Simulation summary

Task: estimate the r2SCAN result for La3FeSi3 [C2/m].
Answer: largest sphere-integrated spin magnetisation 2.61 Bohr magnetons

Task: estimate the r2SCAN result for LaCo2PN [Cmcm].
Answer: largest sphere-integrated spin magnetisation 1.40 Bohr magnetons, average spin splitting in the highest 1 eV of occupied states 0.049 eV, splitting between spin-up and spin-down bands averaged over the bottom 1 eV of empty states 0.063 eV, maximum current spin polarization 18 % and energy of the lowest competing magnetic order relative to the lowest altermagnetic order 14 meV per magnetic atom

Task: estimate the r²SCAN+U result for La2Cu2O5 [Cc].
Answer: largest sphere-integrated spin magnetisation 0.62 Bohr magnetons, average spin splitting in the highest 1 eV of occupied states 0.029 eV, splitting between spin-up and spin-down bands averaged over the bottom 1 eV of empty states 0.010 eV and energy of the lowest competing magnetic order relative to the lowest altermagnetic order -2.2 meV per magnetic atom

Q: What does r2SCAN give for VPt2Au [P4/mmm]?
A: The largest sphere-integrated spin magnetisation is 1.19 Bohr magnetons.